FePt2 (space group I41/amd), spins alternating (110) planes / HSE12s / DOS near E_F (about ±0.4 eV): 0.393 states/eV per atom / highest spin moment of any atom: 3.744 Bohr magnetons / energy difference E − E(FM start): 99.39 meV per Fe atom
chromium boride (Cr5B3) (space group I4/mcm), [001]–[100] shear strain: +2.25% / DFT-PBEsol / DOS near E_F (about ±0.4 eV): 0.797 states/eV per atom / strain energy: 3.190 meV per atom / tangential stress: 5.052 GPa
intermetallic Zr3Bi2Sn (space group Cmcm) / r²SCAN+SOC / DOS near E_F (about ±0.4 eV): 0.733 states/eV per atom
Pd4S (space group P-421c) / AM05 / DOS near E_F (about ±0.4 eV): 0.600 states/eV per atom
AlMo2TiC2 MAX phase / DFT-r2SCAN / DOS near E_F (about ±0.4 eV): 0.429 states/eV per atom / G_Hill: 140.6 GPa / polycrystalline Young's modulus (Hill): 351.2 GPa / C11: 410.5 GPa / C12: 158.8 GPa / C13: 141.7 GPa
niobium molybdenum tungsten selenide (Nb2MoWSe8) (space group Pm), under biaxial strain of +2% in the (001) plane / DFT (LDA) (remark: doubtful: the cells may differ in a second way, such as a distortion that only some of them made, so their differences needn't come from the stated change) / DOS near E_F (about ±0.4 eV): 0.421 states/eV per atom
niobium tin gold carbide (Nb8Sn3AuC4) (space group Imm2), 3 GPa / DFT-PBEsol / DOS near E_F (about ±0.4 eV): 0.492 states/eV per atom
SrRh2SiGe (space group Fmm2), Fmm2 order / DFT-HSE06 / DOS near E_F (about ±0.4 eV): 0.236 states/eV per atom
palladium indium fluoride (PdInF6) (space group P-1) / DFT-r2SCAN / DOS near E_F (about ±0.4 eV): 0.378 states/eV per atom
Ni9GeSb2 (space group P4/mmm), -1% uniaxial deformation along [001] / MVS / DOS near E_F (about ±0.4 eV): 0.653 states/eV per atom
Pd3Ni3GeSi5 (space group P4mm), -2.4% uniaxial strain along [110] / r²SCAN+rVV10 / DOS near E_F (about ±0.4 eV): 0.279 states/eV per atom / strain energy: 6.149 meV per atom / uniaxial stress (tension positive): -6.268 GPa
Al2In4N3As3 (space group P3m1), 1.5 GPa / r²SCAN+D4 / DOS near E_F (about ±0.4 eV): 0.100 states/eV per atom
Nb6TiC2N5 (space group Imm2) / DFT-r2SCAN / DOS near E_F (about ±0.4 eV): 0.428 states/eV per atom
vanadium titanium niobium oxide (VTi2NbO8) (space group Cmm2) / SCAN / DOS near E_F (about ±0.4 eV): 0.258 states/eV per atom / spin polarization around the Fermi energy: 92.93 % / highest spin moment of any atom: 1.700 Bohr magnetons
Cu7MgS5Se3 (space group P3m1) / DFT-PBEsol / DOS near E_F (about ±0.4 eV): 0.738 states/eV per atom
Al2Ni4IrRuC (space group P4/mmm), +1.2% uniaxial deformation along [110] / DFT-PBEsol / DOS near E_F (about ±0.4 eV): 0.631 states/eV per atom / strain energy: 0.970 meV per atom / uniaxial stress (tension positive): 2.270 GPa